Simulation summary

According to ωB97X-D3(BJ), the encounter complex of HfF₄ and CH₃CH(CH₃)OH in the gas-phase protolysis yielding Hf(CH₃CH(CH₃)O)F₃ and HF (singlet) has a relative entropy at 298 K and 1 bar (vs. separated reactants) of -156.6 J/(mol K) and a sum of Hirshfeld charges on the atoms of the first reactant of -0.27 e. At the ωB97X-D3(BJ) level, an intermediate of the gas-phase reaction Hf(CH3O)(MeCp)2(CH3) + HOSiH2OSiH2OH → Hf(OSiH2OSiH2OH)(CH3O)(MeCp)2 + CH4 (singlet, whose only reacting bonds are the old H-O and the new H-C, off the path; path: direct proton transfer from the second OH; second reactant: a molecular model of a pair of neighbouring silanols; surface modeled: silica) shows a relative entropy at 298 K and 1 bar (vs. separated reactants) of -184.5 J/(mol K), an internuclear distance R(Hf–O) of the additional bond between the two reactant fragments of 1.99 angstrom, a Mayer bond order of the additional Hf–O bond between the two reactants of 0.89 and a sum of Hirshfeld charges on the atoms of the first reactant of 0.38 e. At the ωB97X-D3(BJ) level, the exit-channel complex of the gas-phase SiH₃N(CH₃)₂ + O → SiH₃N(CH₂)(CH₃) + OH abstraction (triplet) shows a relative entropy at 298 K and 1 bar (vs. separated reactants) of -92.2 J/(mol K), a sum of Hirshfeld charges on the atoms of the first reactant of 0.21 e and a net unpaired spin population on the atoms from the first reactant of 1.00. At the ωB97X-D3(BJ) level, the product complex of the gas-phase protolysis Hf(N(CH3)2)3Cp + CH3OH → Hf(N(CH3)2)2(CH3O)Cp + HN(CH3)2 (singlet) shows a relative entropy at 298 K and 1 bar (vs. separated reactants) of -189.1 J/(mol K) and a sum of Hirshfeld charges on the atoms of the first reactant of 0.14 e. At the ωB97X-D3(BJ) level, a reaction intermediate of ScCl₃ + Ga(CH₃)₃ → Sc(CH₃)Cl₂ + Ga(CH₃)₂Cl (ligand exchange, gas phase) (singlet, with both the old and the new bonds) shows a relative entropy at 298 K and 1 bar (vs. separated reactants) of -173.2 J/(mol K) and a sum of Hirshfeld charges on the atoms of the first reactant of -0.13 e. According to ωB97X-D3(BJ), the product complex (PC) for the ligand exchange VOCl₃(g) + AlI₃(g) → VOCl₂I(g) + AlClI₂(g) (singlet) has a relative entropy at 298 K and 1 bar (vs. separated reactants) of -162.7 J/(mol K), an internuclear distance R(O–Al) of the additional bond between the two reactant fragments of 1.93 angstrom, a Mayer bond order of the additional O–Al bond between the two reactants of 0.51 and a sum of Hirshfeld charges on the atoms of the first reactant of -0.10 e. According to ωB97X-D3(BJ), the Pt(CH₃)₂(CO)···HI precursor complex on the gas-phase oxidative-addition pathway to PtH(CH₃)₂I(CO) (singlet) has a relative entropy at 298 K and 1 bar (vs. separated reactants) of -144.7 J/(mol K) and a sum of Hirshfeld charges on the atoms of the first reactant of -0.20 e. According to ωB97X-D3(BJ), the reactant complex of the gas-phase protolysis Si(CH3)2(N(CH3)2)(OCH3) + CH3OH → Si(CH3)(N(CH3)2)(OCH3)2 + CH4 (singlet) has a relative entropy at 298 K and 1 bar (vs. separated reactants) of -155.0 J/(mol K) and a sum of Hirshfeld charges on the atoms of the first reactant of 0.06 e. According to ωB97X-D3(BJ), the product complex (PC) for the ligand exchange RuHCl₃(g) + SiH₄(g) → RuH₂Cl₂(g) + SiH₃Cl(g) (singlet) (remark: a ground state's spin is unsure) has a relative entropy at 298 K and 1 bar (vs. separated reactants) of -149.2 J/(mol K). According to ωB97X-D3(BJ), the reactant complex (RC) of the protolysis Ta(CH₃)₃Cl₂(g) + CH₃SH(g) → Ta(CH₃S)(CH₃)₃Cl(g) + HCl(g) (singlet) has a relative entropy at 298 K and 1 bar (vs. separated reactants) of -167.4 J/(mol K) and a sum of Hirshfeld charges on the atoms of the first reactant of -0.22 e. According to ωB97X-D3(BJ), the pre-reactive complex for gas-phase ligand exchange between TaH₃Br₂ and BH₃ to form TaH₄Br and BH₂Br (singlet) has a relative entropy at 298 K and 1 bar (vs. separated reactants) of -164.4 J/(mol K), an internuclear distance R(Ta–B) of the additional bond between the two reactant fragments of 2.20 angstrom, a Mayer bond order of the additional Ta–B bond between the two reactants of 0.66, an internuclear distance R(Ta–H) of the additional bond between the two reactant fragments of 2.00 angstrom, a Mayer bond order of the additional Ta–H bond between the two reactants of 0.32 and an internuclear distance R(H–B) of the additional bond between the two reactant fragments of 1.27 angstrom. According to ωB97X-D3(BJ), the product complex of the gas-phase abstraction Ti(N(CH3)2)2Cl2 + SiH3 → Ti(N(CH3)2)2Cl + SiH3Cl (doublet) has a relative entropy at 298 K and 1 bar (vs. separated reactants) of -142.3 J/(mol K), a sum of Hirshfeld charges on the atoms of the first reactant of -0.17 e and a net unpaired spin population on the atoms from the first reactant of 0.99. According to ωB97X-D3(BJ), the exit-channel complex of the protolysis Si(OCH₃)₃(OH)(g) + H₂O(g) → Si(OCH₃)₂(OH)₂(g) + CH₃OH(g) (singlet) has a relative entropy at 298 K and 1 bar (vs. separated reactants) of -141.0 J/(mol K) and a sum of Hirshfeld charges on the atoms of the first reactant of 0.04 e. According to ωB97X-D3(BJ), the reactant complex of the gas-phase oxidative addition RuH2(PF3)3 + SiH2Cl2 → RuH3(SiHCl2)(PF3)3 (singlet) has a relative entropy at 298 K and 1 bar (vs. separated reactants) of -180.0 J/(mol K), an internuclear distance R(Ru–Cl) of the additional bond between the two reactant fragments of 2.53 angstrom, a Mayer bond order of the additional Ru–Cl bond between the two reactants of 0.42 and a sum of Hirshfeld charges on the atoms of the first reactant of -0.10 e. According to ωB97X-D3(BJ), the reactant complex of the gas-phase addition Nb((CH3)3CN)(N(CH3)2)3 + BCl3 → Nb(BCl2NC(CH3)3)(N(CH3)2)3Cl (singlet) has a relative entropy at 298 K and 1 bar (vs. separated reactants) of -205.6 J/(mol K), an internuclear distance R(Nb–Cl) of the additional bond between the two reactant fragments of 2.90 angstrom, a Mayer bond order of the additional Nb–Cl bond between the two reactants of 0.33, an internuclear distance R(N–B) of the additional bond between the two reactant fragments of 1.53 angstrom, a Mayer bond order of the additional N–B bond between the two reactants of 0.95 and a sum of Hirshfeld charges on the atoms of the first reactant of 0.20 e. At the ωB97X-D3(BJ) level, the reactant complex (RC) of the protolysis In(OH)F₂(g) + H₂O(g) → In(OH)₂F(g) + HF(g) (singlet) shows a relative entropy at 298 K and 1 bar (vs. separated reactants) of -130.2 J/(mol K) and a sum of Hirshfeld charges on the atoms of the first reactant of -0.22 e.